DFT results

Formula  Space group  Case  Method  Result
Sc8As4S3  C2/m  W_Sc (next to 2 As and 3 S), 1 of 16 replaced  DFT (LDA)  near-Fermi-level density of states (DOS, window half-width ≈ 0.4 eV) 0.457 states/eV per atom
D019 Fe3Ga  P63/mmc  Na_Ga, 1 of 6 replaced  PBEsol+DMFT  maximum dynamically screened moment of a d shell in the paramagnetic state 1.884 μ_B; maximum instantaneous local moment of a d shell 2.389 μ_B
MgNbRuNi  F-43m  -  LDA (VWN)  near-Fermi-level density of states (DOS, window half-width ≈ 0.4 eV) 0.768 states/eV per atom
ScPtPdIn  F-43m  (110) surface, 9.2 Å film  HISS+SOC  work function φ 4.17 eV